HSE06 predicts that a P vacancy with added F near the interface of pseudomorphic In₀.₅Ga₀.₅As on InP(001) (at a depth of 2.3 Å in the InP from interface 1) (remark: one site in one model; includes a wider rearrangement of the stack; not checked against measurements) has a binding energy (positive if bound) relative to interstitial F 6.4 Å into the InP (Fermi level at the CBM of In0.5Ga0.5As) of 1.65 eV.